2H-SnS2, 2D slab, 1 layer / r²SCAN+D3(BJ) / calculated band gap 1.90 eV [measured: SnS2 (P-3m1): band gap = 2.27 eV (monolayer)]
(010) SnPbSTe surface [Cm], 8.8 Å film / PBE / calculated band gap 0.97 eV
rock-salt KF / PBE+D3 / calculated band gap 6.32 eV [measured: band gap = 10.8 eV (rock salt, mostly low-temperature values)]
Ba2PCl [R-3m], (11-20) surface, 4.6 Å film / HSE06@PBE / calculated band gap 1.92 eV
α-quartz SiO2 [P3221], (0001) surface, 11.0 Å film / HSE06@PBE / calculated band gap 5.45 eV [measured: bulk SiO2 (quartz, P3121): band gap = 9.0 eV (approximate)]
(11-20) 2H-ScCuO2 surface, 4.8 Å film / r²SCAN / calculated band gap 2.26 eV [measured: bulk ScCuO2 (phase not stated): optical gap = 3.3 eV]
(100) LiAg3Cl4 surface [C2/m], 19.1 Å film / PBE / calculated band gap 1.62 eV
In3PAsSb [Imm2] / r²SCAN (remark: doubtful: the gap is so narrow that the bands may be crossed or inverted) / calculated band gap 0.09 eV
Pt2CdSn [P-6m2] / r²SCAN / calculated band gap 0.00 eV
(0001) hexagonal close-packed Li surface, 10.2 Å film / PBEsol / calculated band gap 0.00 eV [measured: bulk Li (bcc, Im-3m): band gap = 0 eV (a metal, no gap)]
Ge2Sb2S5 [P-3m1], 2D slab, 2 layers / HSE06@PBE / calculated band gap 0.81 eV
(001) ordered In0.5Ga0.5Bi surface [P-4m2], 14.4 Å film / WC / calculated band gap 0.00 eV